At the DFT (LDA) level, KMg₄PAs₂ [P4/mmm] (at 3 GPa) (remark: doubtful) shows a directionally averaged hole effective mass (harmonic mean) of 0.553 m0.